DFT results

Within rev-vdW-DF2, the reaction Rh(hfac)(CO)* → Rh(hfac)* + CO* on Rh(100) (hfac: hexafluoroacetylacetonate) is found to have a rhodium-carbon distance in the activated complex (bond being broken) of 2.78 Å, a rigid-slab imaginary frequency at the first-order saddle point, given as a positive number of 103 cm^-1, a Bader charge on the adsorbate in the transition state (net) of -1.07 e and a ZPE correction to Ea,fwd of -0.02 eV.

the reaction Rh(CH2CHCH2)(CO)2* → Rh(CO)2* + CH2CHCH2* on Al/Rh-terminated RhAl(110) precovered with 4.0 C2H5 per nm² (1.01 nm² cell) was studied in rev-vdW-DF2 (remark: DFT didn't follow the whole path), where its rhodium-carbon distance in the activated complex (bond being broken) equals 2.86 Å, its rigid-slab imaginary frequency at the first-order saddle point, given as a positive number equals 71 cm^-1, its Bader charge on the adsorbate in the transition state (net) equals -1.34 e and its ZPE correction to Ea,fwd equals -0.07 eV.